Calculated properties

| Formula | Space group | Method | Remark | Density [g cm⁻³] |
|---|---|---|---|---|
| Ba2Al2O5 | Imma, No. 74 | r2SCAN meta-GGA | - | 5.54 |
| Cr3GeN | Cmcm, No. 63 | r2SCAN meta-GGA | - | 6.55 |
| K2TeOF4 | Cmcm, No. 63 | r2SCAN meta-GGA | - | 3.53 |
| Na2(NH3)3BC3N3 | Cmc21, No. 36 | r2SCAN+rVV10 | - | 1.33 |
| CdGeBi2 | I-42d, No. 122 | r2SCAN+rVV10 | - | 7.32 |
| Ni2AlO4 | Fd-3m | r2SCAN+U | - | 5.16 |
| CaAlNbO5 | C2/c, No. 15 | r2SCAN meta-GGA | - | 3.96 |
| Pt6Al2B | Fm-3m | r2SCAN meta-GGA | elastically unstable | 15.8 |